Calculated properties

Within rev-vdW-DF2//r2SCAN+rVV10, the reaction O-Si(nPr)Cl2* + H2O → O-Si(nPr)Cl(OH)* + HCl (co-reactant's ligand exchange; following O-H* + Si(nPr)Cl3 → O-Si(nPr)Cl2* + HCl; the grafted Si is bonded to one O of the surface) on amorphous SiO2 surface bearing 4.1 OH groups per nm² (cell cross-section 1.45 nm² parallel to the surface) (remark: r2SCAN+rVV10 missed its lab check on barriers; a lower path may exist; one patch of a glass that a learned potential made) is found to have a barrier height referenced to the adsorbed state of 0.79 eV, a saddle-point energy relative to the separated reactants of 0.29 eV and a barrier for the back reaction of the adsorbed products of 0.67 eV.
The reaction Si-H* + SiMe3(NMe2) → Si-NMe2* + SiHMe3 (SiMe3(NMe2) = (dimethylamino)trimethylsilane) on 4H-SiC(0001), with one H on each top Si atom (0.98 nm² cell) was studied in rev-vdW-DF2//r2SCAN+rVV10 (remark: r2SCAN+rVV10 missed its lab check on barriers; on the hexagonally stacked one of this polytype's two terraces), where its surface reaction barrier starting from the adsorbed state equals 3.32 eV and its E_TS − E(separated reactants) equals 2.90 eV.
The reaction SiH2Cl* → SiHCl* + H* (decomposition of an adsorbed fragment; the group's H moves to a surface Si atom that is bonded to its site, and its Si atom bonds to a surface Si atom that is bonded to its site) at neighbouring atoms of two dimers in one row (Si-SiH2Cl and Si-Cl) on otherwise unpassivated Si(001)-(2×1) (cell cross-section 2.36 nm² parallel to the surface) was studied in rev-vdW-DF2//r2SCAN+rVV10 (remark: r2SCAN+rVV10 missed its lab check on barriers; a bare dimer is flat rather than buckled in some state), where its reaction barrier equals 0.47 eV and its activation energy of the reverse reaction equals 0.57 eV.
Within optB88-vdW//r2SCAN+rVV10, the reaction C6H5O* + H* → phenol at a full inhibitor layer of phenol (bound by phenol + OH* → C6H5O* + H2O; 3.6 per nm²) on a-Al2O3 with an OH site density of 7.2 sites/nm² (cell footprint 1.11 nm²) (remark: r2SCAN+rVV10 missed its lab check on layers' densities and losses; one patch of a glass that a learned potential made; the slab has a lower form) is found to have an activation energy barrier of 0.49 eV, a reaction energy before product desorption of 0.20 eV, a reaction energy to the separated products of 1.20 eV and an energy cost of desorbing the volatile by-product of 1.00 eV.
Within RPBE//r2SCAN+rVV10, the etch step (*Ge)(*GeH)(*Si)Si(OH) + HF(g) + H2O(g) → (*GeH)(*Si)SiF(OH) + *GeH + H2O(g) (HF breaking the Si-Ge back bond, with H2O as the proton's relay) on OH/H-terminated Si0.5Ge0.5(100) (OH on Si and H on Ge in each dimer, alternating sides of the row) (reactant geometry at Si: r(Si–O) = 1.66, r(Si–Si) = 2.36, r(Si–Ge) = 2.39 and 2.47 Å, scissile bond 2.39 Å, A_cell = 1.22 nm²) (remark: r2SCAN+rVV10 missed its lab check on barriers; one random arrangement of the alloy) is found to have an E_act (adsorbed reactants → TS) of 2.18 eV, a relative TS energy (separated reactants = 0) of 1.53 eV and a transition-state energy relative to the adsorbed products of 1.78 eV.
Within r2SCAN+rVV10, the etch step (*N)2SiF2 + HF(g) + NH3(g) → (*N)SiF3 + *NH + NH3(g) (HF breaking the Si-N back bond, with NH3 as the proton's relay; once the site has reacted with 1 HF; the site also has a dative bond to *NH2) on β-Si3N4(0001) with 6.0 OH and 6.0 NH per nm² (1.50 nm² cell) (remark: this method missed its lab check on barriers; a higher saddle may lie on the way; a lower adsorbed state, with the proton already passed, may exist; a lower path may exist; a proton is already shared or passed in the adsorbed state; the saddle covers only a later part of the step; the surface is metastable, as it has a lower form) is found to have an E_act (adsorbed reactants → TS) of 1.68 eV.
The reaction MoF6 → MoF5* + F* (with one of the surface's O pulled off it and onto the Mo in the product's settled form) on a-Ta2O5 with an OH site density of 4.7 sites/nm² (cell footprint 1.27 nm²) was studied in rev-vdW-DF2//r2SCAN+rVV10 (remark: r2SCAN+rVV10 missed its lab check on barriers; includes a surface proton's move; one patch of a glass that a learned potential made; the slab has a lower form), where its surface reaction barrier starting from the adsorbed state equals 0.61 eV.
Within r2SCAN+rVV10, the reaction Ru(C6H6)(chd) → Ru(chd)* + C6H6* (Ru(C6H6)(chd) = (benzene)(1,3-cyclohexadiene)ruthenium) on clean ruthenium (0001) surface (cell footprint 1.01 nm²) (remark: this method missed its lab check on barriers; a higher saddle may lie on the way; crowded by its periodic images; the adsorbed molecule has a nearly broken bond; the saddle covers only part of the step) is found to have a surface reaction barrier starting from the adsorbed state of 0.92 eV.
Within HSE06-D3(BJ)//r2SCAN+rVV10, the reaction PH3(g) + CH3* → PH2* + CH4(g) (exchange with a surface group; the molecule's H atom bonds to the surface group's C atom, and the rest of the molecule stays on the surface) at a surface Ga atom on otherwise bare GaP(001)(2×4) mixed-dimer surface (neighbouring P atom carrying H, lateral cell area 2.36 nm²) (remark: not checked against measurements) is found to have a barrier height referenced to the adsorbed state of 1.89 eV, a saddle-point energy relative to the separated reactants of 1.12 eV and a barrier for the back reaction of the adsorbed products of 2.22 eV.
The reaction Ge-H* + AlMe2(OiPr) → Ge-AlMe(OiPr)* + CH4 (ligand exchange on a hydrogen-ended surface) on Ge(100)-(2×1), with one H on each dimer atom (1.28 nm² cell) was studied in r2SCAN+rVV10 (remark: not checked against measurements), where its barrier height referenced to the adsorbed state equals 0.94 eV, its saddle-point energy relative to the separated reactants equals 0.32 eV, its barrier for the back reaction of the adsorbed products equals 1.56 eV and its overall energy barrier including desorption (largest rise from any state to a later one) equals 0.94 eV.
Within optB88-vdW//r2SCAN+rVV10, the reaction HfCp(OMe)3 → Hf(OMe)3* + C5H5* (HfCp(OMe)3 = (cyclopentadienyl)trimethoxohafnium) on clean molybdenum (110) surface (cell footprint 1.12 nm²) (remark: r2SCAN+rVV10 missed its lab check on barriers; from a constrained structure, not a true saddle) is found to have a surface reaction barrier starting from the adsorbed state of 1.02 eV and an E_TS − E(separated reactants) of -1.98 eV.
The ligand transfer F* + SiCl3(CH3) → Cl* + SiFCl2(CH3), which hands Cl to a top Hf atom (originally bonded to 5 F and 3 O) on fluorinated monoclinic HfO2(-111) surface at a F coverage of 18.3 nm⁻² (simulation cell with a 1.31 nm² cross-section parallel to the surface) was studied in rev-vdW-DF2//r2SCAN+rVV10 (remark: r2SCAN+rVV10 missed its lab check on barriers; the starting site has a lower form; the surface is metastable, as it has a lower form), where its E(TS) − E(adsorbed state) equals 1.08 eV, its transition-state energy vs. reactants at infinite separation equals 0.71 eV and its E_TS − E_products(ads) equals 0.74 eV.